DFT results

| Crystal | System | Method | Remark | Piezoelectric tensor component e33 [C m⁻²] | Piezoelectric tensor component e31 [C m⁻²] | Piezoelectric tensor component e15 [C m⁻²] | Clamped-film piezoelectric coefficient e31,f [C m⁻²] |
|---|---|---|---|---|---|---|---|
| dysprosium-doped wurtzite AlN (25% of cation sites) | fully relaxed, single Al₃₆Dy₁₂N₄₈ SQS, single domain | r2SCAN+rVV10 | not checked against measurements | 1.82 | -0.73 | -0.40 | -1.54 |
| gadolinium-doped wurtzite Al₀.₆₇Sc₀.₃₃N (12.5% of cation sites) | fully relaxed, single Al₂₆Sc₁₆Gd₆N₄₈ SQS, single domain | r2SCAN+rVV10 | not checked against measurements | 2.62 | -0.77 | -0.27 | -2.52 |